Computed values

Task: estimate the r2SCAN+rVV10 result for the band of the rock of CH3 bonded to C (mixed with the Hf-N stretch of N bonded to two C and Hf; symmetric N-C stretch of CH2 bonded to C and N; the 5th highest in wavenumber of 7 such; one mode per cell) at the reacting site after the step O-H* + Hf(NEt2)4 → O-Hf(NEt2)3* + HNEt2 on α-cristobalite SiO2(101) with a single-silanol density of 4.9 nm⁻² (computational cell 1.6 nm² in area) (remark: not checked against measurements; the product may have lower forms).
Answer: infrared intensity (per cell, field normal to the surface) 5.2 km/mol

Q: What does DFT-r2SCAN give for a nickel-for-niobium substitution (NiNb) in ferroelectric lithium niobate (remark: this charge state isn't settled)?
A: The local moment on the Ni atom (charge +2, in its PAW sphere) is -0.05 μB, the local moment on the Ni atom (charge -2, in its PAW sphere) is 0.90 μB and the local moment on the Ni atom (charge -3, in its PAW sphere) is 1.64 μB.

Q: What does DFT-r2SCAN give for the 14 O atoms (those within 4 Å of the defect) at interstitial H (charge -1; as H on metal; nearest metals Ga at 1.8 Å, In at 2.0 Å, In at 2.7 Å, Ga at 3.2 Å and In at 3.4 Å) in amorphous In-Ga oxide (In:Ga = 1:2) (remark: not checked against measurements; a learned potential made the glass; usually not the lowest form at this charge; without the cell's charged background, about 0.2 eV higher per unit of positive charge)?
A: The mean initial-state O 1s binding-energy shift (relative to the same atoms without the defect) is -0.18 eV.

Q: What does RPBE//rev-vdW-DF2 give for the reaction AlH(N(CH3)2)2* → AlH(N(CH3)2)* + N(CH3)2* on Al-terminated Ni2Al3(10-11) (remark: this method puts whole depositions too far uphill)?
A: The reaction energy (each species adsorbed separately) is -0.04 eV.

Task: estimate the DFT-PBEsol result for diffusion of the Mo_W-V_W complex in bcc tungsten (path: the lowest for long-range travel) (remark: a rival form or path lies close; this method missed its lab check).
Answer: migration barrier at a hydrostatic volume change of -1.5% 1.757 eV, migration barrier at a hydrostatic volume change of +1.5% 1.721 eV, migration barrier at -2% biaxial strain in the (110) plane in the most favourable orientation 1.628 eV, migration barrier at +2% biaxial strain in the (110) plane in the most favourable orientation 1.593 eV, migration barrier at -1% strain under uniaxial stress along [100] in the most favourable orientation 1.737 eV and migration barrier at +1% strain under uniaxial stress along [100] in the most favourable orientation 1.726 eV

Q: What does r2SCAN+rVV10 give for Be-Ge co-doped wurtzite GaN with 12.5% Be and 12.5% Ge on the cation sites (zero external stress, single Ga36Be6Ge6N48 SQS cell, concerted ferroelectric switching via layered hexagonal geometry) (remark: this method missed its lab check; real films switch at far lower fields)?
A: The intrinsic coercive field from the path's steepest slope (forward) is 36.5 MV/cm and the intrinsic coercive field from the path's steepest slope (backward) is 37.0 MV/cm.

Task: estimate the PBEsol on HSE06 geometries result for a gallium-for-silicon substitution (GaSi) in 3C-silicon carbide (space group F-43m, No. 216) (3C polytype, charge 0, spin 1/2, about C3v symmetry, nucleus: Si with 4 C at 1.88 to 1.89 Å, 3.47 Å from the atom with the most spin, mean of 3 alike).
Answer: net spin on the atom (in its Voronoi cell) 0.001 electrons

Q: What does r2SCAN+rVV10 give for Tb-doped polar orthorhombic HfO2 (Pca2₁) with Tb on 18.8% of cation sites and charge-compensating vacancies on 4.69% of O sites (zero pressure, one Hf26Tb6O61 SQS) (remark: not checked against measurements; the polar phase is strongly distorted)?
A: The lattice constant a is 5.223 Å, the lattice constant b is 5.122 Å and the lattice constant c is 5.109 Å.

Task: estimate the DFT-r2SCAN result for N on O's site next to interstitial H in HfSiO4 (space group I41/amd) (charge +2).
Answer: Bader charge of O (one atom 1.7 Å from the defect's centre) -1.02 e, Bader charge of Si (one atom 2.0 Å from the defect's centre) 3.16 e, Bader charge of O (mean over 2 atoms 2.3 Å from the defect's centre) -1.49 e, Bader charge of Hf (one atom 2.4 Å from the defect's centre) 2.67 e, Bader charge of O (one atom 2.5 Å from the defect's centre) -1.49 e and Bader charge of O (one atom 2.6 Å from the defect's centre) -1.48 e

Task: estimate the RPBE ΔSCF on r2SCAN+rVV10 geometries result for a surface Ta atom (bonded to H and 10 Ta; level with the adsorbate-free surface's top heavy atom; one of 4 alike) beside reacted SiH4 (split into SiH (on Ta) and 3 × H (on Ta)) on bare Ta(110) slab (adsorbed at an areal density of 0.81/nm²) (remark: its lab check passed, but had no case like this; other products may be lower).
Answer: core-level Ta 4f7/2 binding energy (from the Fermi level, calibrated to one measured line) 21.86 eV and core-level Ta 4f7/2 binding-energy shift (relative to the substrate's own line) 0.30 eV

Task: estimate the PBEsol ΔSCF on r2SCAN+rVV10 geometries result for an N atom (bonded to 2 C and Si, and to Ti of the surface) of intact adsorbed SiH3(NMe2) on clean (100) surface of TiN (adsorbed at an areal density of 0.86/nm²) (remark: its lab check passed, but had no case like this; the hole is probably overscreened in this small cell).
Answer: core-level N 1s binding energy (from the Fermi level, calibrated to one measured line) 399.84 eV and core-level N 1s binding-energy shift (relative to the substrate's own line) 2.41 eV

Task: estimate the PBEsol on HSE06 geometries result for an O vacancy (charge +2; 3.1 Å into the amorphous SiO2 from the interface; nearest its centre are Si at 2.3 Å, O at 2.5 Å and O at 2.6 Å) in a stack of bilayer of a-Al2O3 on top of a-SiO2 (remark: atoms' shifts narrowly missed their lab check; one small model of the interface; atoms move off their sites).
Answer: initial-state Al 2p binding-energy shift caused by the defect (one atom 3.7 Å from the defect's centre) 0.75 eV, initial-state Al 2p binding-energy shift caused by the defect (one atom 3.9 Å from the defect's centre) 0.87 eV, initial-state Si 2p binding-energy shift caused by the defect (one atom 4.0 Å from the defect's centre) 1.16 eV, initial-state O 1s binding-energy shift caused by the defect (one atom 4.1 Å from the defect's centre) 2.64 eV and initial-state Si 2p binding-energy shift caused by the defect (one atom 4.2 Å from the defect's centre) 0.66 eV

Q: What does PBE0-D3(BJ) on r2SCAN+rVV10 geometries give for the reaction Ti-O + NH3 → Ti-NH2 + H-O of one molecule with one Ti-O bond in glassy TiSi2O6 (attack at the Ti of one TiO5 unit, 1.93 Å bond taken as typical, leaving O shared by 3 Ti at 92° and 128° to this bond) (remark: a learned potential made the glass)?
A: The theoretical gap of the cell at Γ (before the molecule comes) is 5.79 eV, the theoretical gap of the cell at Γ (with the molecule beside it, before it reacts) is 5.83 eV, the theoretical gap of the cell at Γ (at the transition state) is 5.16 eV and the theoretical gap of the cell at Γ (in the product) is 5.67 eV.

Q: What does RPBE//rev-vdW-DF2 give for the reaction Co(EtCp)2* → Co(EtCp)* + (EtCp)* on Si-terminated CoSi2(111) precovered with 4.7 I per nm² (slab area 1.49 × 10⁻¹⁴ cm² per cell) (remark: includes a transfer of charge that depends on the cell, and is probably overstated; DFT didn't follow the whole path)?
A: The activation barrier from the adsorbed reactant is 2.92 eV.

Q: What does r2SCAN + T-matrix and Boltzmann transport give for interstitial Mg in wurtzite AlN (space group P63mc) (neutral, 1e20 defects/cm³, averaged over directions) (remark: this method missed its lab check)?
A: The lattice thermal conductivity at 200 K is 187 W/(m K), the lattice thermal conductivity at 400 K is 96.1 W/(m K) and the lattice thermal conductivity at 600 K is 69.9 W/(m K).

Task: estimate the G0W0@ωB97X-D3(BJ)//ωB97X-D3(BJ) result for gaseous Ru(dmbd)(CO)2 (name: dicarbonyl(2,3-dimethylbutadiene)ruthenium) (remark: not checked against measurements).
Answer: binding energy of occupied level 7 (counted from the highest, with levels of like energy grouped) 13.4 eV, binding energy of occupied level 8 (counted from the highest, with levels of like energy grouped) 13.9 eV, binding energy of occupied level 9 (counted from the highest, with levels of like energy grouped) 14.5 eV, binding energy of occupied level 10 (counted from the highest, with levels of like energy grouped) 14.8 eV, binding energy of occupied level 11 (counted from the highest, with levels of like energy grouped) 15.0 eV and binding energy of occupied level 12 (counted from the highest, with levels of like energy grouped) 15.1 eV

Q: What does DFT-r2SCAN give for the silicon-nitrogen pair (SiGa–NP) in cubic gallium phosphide (charge -1, atom: Si with 1 N at 1.72 Å, 2 P at 2.41 Å and 1 Ga at 2.48 Å, part of the defect)?
A: The Bader charge of Si (ground state) is 1.55 e.

Q: What does ωB97X-D3(BJ) give for the metathesis reaction BBr3 + Al(C2H5)3 → BBr2CH2CH3 + Al(C2H5)2Br in the gas phase?
A: The reaction entropy at 298 K and 1 bar is 9.2 J/(mol K) and the zero-point contribution to the reaction enthalpy is 5.8 kJ/mol.

Q: What does HISS give for a zirconium vacancy (VZr) in zircon-type ZrSiO4 (total magnetic moment 1 μB for q = -3 and 0 μB for q = -4) (remark: one charge is never the lowest (negative U); the carrier changes its orbital on the way; from an extrapolated curve; such barriers missed their lab check, and real ones can be far lower)?
A: The classical capture barrier from the configuration-coordinate curves (hole capture at charge -4) is 0.13 eV.

Q: What does DFT-PBEsol give for an ordered alloy with Al on 1 of 8 In sites in InP (space group F-43m) (neutral In7AlP8 cell of symmetry F-43m, in tension along [111], other stresses relaxed)?
A: The true tensile stress (at 15% tensile strain) is 12.7 GPa, the true tensile stress (at 17.5% tensile strain) is 12.9 GPa, the true tensile stress (at 18.8% tensile strain) is 12.8 GPa and the true tensile stress (at 20% tensile strain) is 12.3 GPa.

Q: What does transition-state theory on r2SCAN+rVV10 give for the etch step (*Ge)3GeBr + H2O(g) → (*Ge)2GeBr(OH) + *GeH (H2O breaking the Ge-Ge back bond) on Br-terminated Ge(111) with one Br per top-layer Ge atom (periodic surface cell, 1.25 nm² in area) (remark: this method missed its lab check on barriers)?
A: The log10 of the rate of crossing the barrier in s⁻¹ (from the gas at 1 Torr, per free site, 25 °C) is -38.1, the log10 of the rate of crossing the barrier in s⁻¹ (from the gas at 1 Torr, per free site, 250 °C) is -20.8, the log10 of the rate of crossing the barrier in s⁻¹ (from the gas at 1 Torr, per free site, 600 °C) is -11.5 and the log10 of the rate constant of crossing the barrier in s⁻¹ (from the adsorbed state, 25 °C) is -31.9.

Q: What does RPBE//rev-vdW-DF2 give for the reaction CH3OH* → CH3* + OH* on Ru(10-15) precovered with 1.2 dmpd per nm² (1.69 nm² cell, dmpd: 2,4-dimethylpentadienyl)?
A: The activation barrier from the adsorbed reactant is 1.54 eV, the reverse activation barrier from the separately adsorbed products is 2.76 eV and the energy of the transition state relative to the gas-phase reactant is 1.22 eV.

Q: What does ωB97M-V/SMD//B3LYP-D4 give for the first saddle point on the aqueous pathway for Si-Si bond cleavage in Si(SiH3)F2-SiH3 (Si cluster model) by F⁻ (2 further explicit waters, etchant at 1 mol/L, associative path; at this point: Si-F forms)?
A: The Si-Si Wiberg bond order (bond to the leaving group) is 0.90, the intrinsic atomic orbital charge on the central Si is 1.20 e, the intrinsic atomic orbital charge on the leaving Si is 0.29 e and the Si-F Wiberg bond order (forming bond) is 0.14.

Task: estimate the DFT-r2SCAN result for ruthenium(IV) oxide (space group P4_2/mnm, No. 136) (rutile-type structure, shear on (001) along [010], other stresses relaxed).
Answer: strain normal to the plane (at 1.4% shear strain) 0.0 %, strain normal to the plane (at 3.5% shear strain) 0.0 %, strain normal to the plane (at 7% shear strain) 0.0 %, strain normal to the plane (at 10.5% shear strain) 0.0 %, strain normal to the plane (at 14% shear strain) 0.0 % and strain normal to the plane (at 17.5% shear strain) 0.0 %